scandium(III) selenide (P2_1/m, #11) was studied in HISS, where its calculated minimum direct energy gap equals 2.267 eV. In the lab, Sc2Se3 (Fddd) shows a band gap of 2.13 eV.
Within HISS, a neutral Pt vacancy (site 4 of 4) in Hf1 Mn2 Pt9 (P4/mmm, #123) (supercell of 24 atoms) is found to have a DOS within ~0.4 eV of EF of 0.376 states/eV per atom, a spin polarisation in the vicinity of the Fermi level of 3.84 %, a net μ_spin per cell of 22.12 Bohr magnetons and a maximum site-projected spin moment of 4.477 Bohr magnetons.
Within r2SCAN, Co2 Ge1 P1 Sr1 (I4mm, #107) is found to have a unit-cell edge length a of 3.772 Å and a c of 12.04 Å.
A Li atom occupying a Ti lattice site in ramsdellite-type titanium dioxide (site fraction 1/8) was studied in PBEsol, where its substitutional energy equals 9.60 eV.
Within r2SCAN+rVV10, Mo2O2Br3Cl5 (P1) is found to have a mixing energy relative to MoOBr4 and MoOCl4 in the I4 structure of 3.026 meV per atom.
The (1 0 0) facet of ordered Cd0.6Hg0.4Te (Imm2, #44) (6.9 Å thick) was studied in HSE06, where its CBM depth below vacuum equals 3.70 eV.
ordered PuSb0.75P0.25 (Pm-3m, #221) was studied in PBEsol, where its DOS within ~0.4 eV of EF equals 3.420 states/eV per atom, its spin polarisation in the vicinity of the Fermi level equals 95.67 %, its modulus of rigidity (Hill average) equals 37.21 GPa, its isotropic Young's modulus in the Voigt–Reuss–Hill (VRH) scheme equals 94.47 GPa, its maximum site-projected spin moment equals 4.791 Bohr magnetons and its mixing energy relative to PuSb and PuP in the Fm-3m structure equals 96.91 meV per atom.
Within r2SCAN, neutral F in an interstitial position in As2 Ga7 P3 Sb2 (Cm, #8) (42-atom supercell, referenced to the pure elements) is found to have a formation energy E_f of -2.32 eV.